First-principles data

Cs2UO4 (I4/mmm), +1.5% biaxial strain in the (001) plane
functional: HSE06
calculated smallest direct gap: 3.788 eV

PbCO3 (Pmmn), at 4 GPa
functional: HSE06
calculated smallest direct gap: 5.335 eV
experiment: PbCO3 (Pnma) at ambient pressure: band gap = 4.4 eV

F (R-3m)
functional: HSE06+D3
remark: doubtful: two programs disagree under rVV10
calculated smallest direct gap: 6.112 eV
hole effective mass (harmonic mean over directions): 5.402 m_0

BaSr2MgSb2O (I4mm)
functional: SCAN0
calculated smallest direct gap: 2.240 eV